DFT results

With RPBE at r2SCAN's lattice, we obtain for the nitrogen-vacancy pair (N_{O}–V_{La}) in hexagonal lanthanum oxide (charge +2, at a 4-fold site of O, C1 symmetry, local vibrational mode: the 2nd highest of 3, mainly a stretch of O-N) (remark: its lab check passed, but had no case like this) a harmonic frequency ω of 1142 1/cm.